Calculated properties

With r2SCAN meta-GGA, we obtain for a-Fe<sub>0.56</sub>B<sub>0.16</sub>Si<sub>0.16</sub>P<sub>0.12</sub> (remark: a learned potential made the glass) a harmonic specific heat at 100 K of 0.240 J g⁻¹ K⁻¹, a harmonic specific heat at 150 K of 0.356 J g⁻¹ K⁻¹, a harmonic specific heat at 200 K of 0.430 J g⁻¹ K⁻¹, a harmonic specific heat at 250 K of 0.477 J g⁻¹ K⁻¹, a harmonic specific heat at room temperature of 0.509 J g⁻¹ K⁻¹ and a harmonic specific heat at 400 K of 0.546 J g⁻¹ K⁻¹.
With r2SCAN+rVV10, we obtain for a-Hf<sub>0.67</sub>Ga<sub>0.27</sub>Zr<sub>0.06</sub>O<sub>1.86</sub> (remark: a learned potential made the glass; this method failed its lab check; its conductivities tend to be low) an AF thermal conductivity at 100 K of 0.409 W m⁻¹ K⁻¹, an AF thermal conductivity at 150 K of 0.564 W m⁻¹ K⁻¹, an AF thermal conductivity at 200 K of 0.683 W m⁻¹ K⁻¹, an AF thermal conductivity at 250 K of 0.769 W m⁻¹ K⁻¹, an AF thermal conductivity at 400 K of 0.911 W m⁻¹ K⁻¹ and an AF thermal conductivity at 500 K of 0.955 W m⁻¹ K⁻¹.
With r2SCAN+rVV10, we obtain for a-Ge<sub>0.44</sub>Se<sub>0.38</sub>Te<sub>0.18</sub> (remark: a learned potential made the glass) an electronic dielectric constant of 11.7 and a static dielectric constant of 20.0.
Calculations on the point defect Pt<sub>Si</sub> in a-SiN (atomic ratio Si:N = 42.9:57.1) with HSE06 hybrid DFT (remark: this method failed its lab check in oxides; a learned potential made the glass; the carrier often lies away from the defect) yield a standard deviation of the (+1/0) charge transition level above the VBM across sites of 0.31 eV and a standard deviation of the (+1/-1) charge transition level above the VBM across sites of 0.30 eV.